DFT results

gas-phase ion-pair formation e⁻ + nPrOH → CH2CH2OH⁺ (rearranged) + CH3⁻ + e⁻, parent molecule: 1-propanol by ωB97M-V//ωB97X-D3(BJ) (remark: not checked against measurements) → 0 K thermochemical threshold energy 10.04 eV
gas-phase dissociative ionization e⁻ + InF3(NCMe) → InF2(NCMe) + F⁺ + 2 e⁻, NCMe: acetonitrile by ωB97M-V//ωB97X-D3(BJ) (remark: not checked against measurements) → 0 K thermochemical threshold energy 22.21 eV
the gas-phase dissociative ionization e⁻ + GeH2(NMe2)2 → GeH2(NMe2) + NMe2⁺ + 2 e⁻ by r2SCAN-D4//ωB97X-D3(BJ) (remark: not checked against measurements; a ground state's spin is unsure; the ion is taken intact, though it has a lower isomer) → 0 K thermochemical threshold energy 11.25 eV
fragmentation of an isolated HfF2(NH2) molecule into HfF2⁻ and NH2 upon electron attachment by r2SCAN-D4//ωB97X-D3(BJ) (remark: not checked against measurements) → 0 K thermochemical threshold energy 3.70 eV